clean Mo(110), surface Mo atom (bonded to 10 Mo, and to 2 Cl and P of the adsorbate; 0.3 Å above the adsorbate-free surface's top heavy atom) beside reacted PCl3 (split into P (on Mo) and 3 × Cl (on Mo)), surface coverage 0.89 nm⁻² by PBEsol ΔSCF on r2SCAN+rVV10 geometries (remark: its lab check passed, but had no case like this; other products may be lower) -> binding energy Eb of the molybdenum 3d5/2 level with respect to the Fermi energy after calibration to one experimental line 227.99 eV, molybdenum 3d5/2 core-electron binding energy shift (ΔCEBE) from the same level in the substrate 0.09 eV